- Ga2Al2P3As (#1), As_P^{0} (site 5 of 6), 32-site supercell, all Δμ = 0 relative to the elemental phases: HSE (remark: doubtful: it includes the strain energy of another functional's geometry) defect formation energy 0.17 eV
- FeSi-type PtAl, Ru_Pt, 1/16 substitution: rev-vdW-DF2 (remark: doubtful: it includes the strain energy of another functional's geometry) substitution energy 1.39 eV
- Ba2SrGa (#123), (110) slab, 5.8-Å-thick slab: HSE calculated band gap 0.00 eV
- Y3MoO6 (#148): GGA-PBEsol energy of formation -3.08 eV/atom